DFT results

compound; space group; functional; result
S4SiY5; I4/m; r²SCAN; elastic constant C16 24.7 GPa
Bi2PtSr; Cmmm; r2SCAN+rVV10; "average Bader charge of Sr 1.40 e; average Bader charge of Pt -1.03 e; average Bader charge of Bi -0.18 e"
CuGa5LaNi; Imm2; r²SCAN; "La-5d N(E_F) per eV per La atom 0.60; La-4f N(E_F) per eV per La atom 0.13; Ni-3d N(E_F) per eV per Ni atom 0.43; Cu-3d N(E_F) per eV per Cu atom 0.14; Ga-4s N(E_F) per eV per Ga atom 0.071; Ga-4p N(E_F) per eV per Ga atom 0.24"
La3Ni2Sn2; Immm; r²SCAN; "imaginary dielectric function ε_2 (interband only) at 0.5 eV 45; imaginary dielectric function ε_2 (interband only) at 0.75 eV 35; imaginary dielectric function ε_2 (interband only) at 1 eV 26; imaginary dielectric function ε_2 (interband only) at 1.25 eV 23; imaginary dielectric function ε_2 (interband only) at 1.5 eV 23; imaginary dielectric function ε_2 (interband only) at 2 eV 14"
IrNb2Zn; Pmmm; r²SCAN; "ε_1 at 633 nm 0.03; imaginary part of the dielectric function at 633 nm 23"
AlAuCuZn; F-43m; r²SCAN; "reflectivity (450 nm) 65 %; reflectivity (550 nm) 65 %; reflectivity (633 nm) 64 %; reflectivity (650 nm) 63 %"
Ge2Li3NpSe6; C2/m; r²SCAN; Np spin moment magnitude (with SOC) 2.85 Bohr magnetons
Ag3Zn2; C2/m; r²SCAN; "Ag-4d N(E_F) per eV per Ag atom 0.032; Zn-3d N(E_F) per eV per Zn atom 0.004"
AlGa2Y; P4/mmm; r²SCAN; "unscreened intraband plasma energy 6.71 eV; lowest plasmon energy ħω_pl 14.48 eV; negative of the ratio of the real to the imaginary part of the permittivity at 633 nm 0.18; solar absorptance of an opaque sample 32 %; luminous transmittance of a 10 nm thick film 11 %; width of the hyperbolic frequency range 0.00 eV"
CaCoLi3N3; R-3; r²SCAN; "m(Ca) 0.04 Bohr magnetons; m(Co) 2.27 Bohr magnetons; m(N) 0.33 Bohr magnetons"
AgRuZr2; P4/mmm; r²SCAN; "Ru NQCC (absolute value) 6.80 MHz; highest ν_NQR(Ru) 2.04 MHz; electric field gradient (EFG) V_zz at silver nuclei 2.02 ×10²¹ V/m²; electric field gradient asymmetry η at the silver nucleus 0.00"
AgCaGa2Mg; I-4m2; r²SCAN; "imaginary dielectric function ε_2 (interband only) at 0.5 eV 47; imaginary dielectric function ε_2 (interband only) at 0.75 eV 28; imaginary dielectric function ε_2 (interband only) at 1 eV 18; imaginary dielectric function ε_2 (interband only) at 1.25 eV 11; imaginary dielectric function ε_2 (interband only) at 1.5 eV 10; imaginary dielectric function ε_2 (interband only) at 2 eV 14"
ordered Ba4.5Ca1.5La2Fe4O15; P1; r2SCAN+U; volume 15.3 Å³ per atom
dilithium oxide; Fm-3m; r²SCAN; electron effective mass 0.52 m_0
Ba2Bi2Zn; Ibam; r2SCAN+rVV10; "elastic constant C44 10.5 GPa; elastic constant C55 16.5 GPa; elastic constant C66 13.8 GPa"
BaCaSn3; Cmcm; r²SCAN; "Ca NQCC (absolute value) 0.045 MHz; highest ν_NQR(Ca) 0.009 MHz"